Computed values

Calculations on LuInN2 [P3m1] with DFT-LDA yield a theoretical minimum direct band gap of 1.135 eV.
Calculations on Y2GeSiO7 [Pm] ((001) plane strained biaxially by -2%) with DFT (PBE) yield a unit-cell parameter a of 5.105 Å, a unit-cell edge length b of 7.994 Å, a cell parameter along the c axis of 7.654 Å, a density of 4.424 g/cm3, an average distance from each atom to its closest neighbor of 1.782 Å and a minimum first-shell coordination distance d_min of Y of 2.209 Å.